Computed values

| compound | space group | theory | remark | mixing enthalpy with respect to P$\bar{4}$m2 Rb$_3$KS$_2$ and P$\bar{4}$m2 Cs$_3$KS$_2$ [meV/atom] |
|---|---|---|---|---|
| CsRb2KS2 | No. 115 | DFT-LDA | doubtful: it includes the strain energy of another functional's geometry | 1.988 |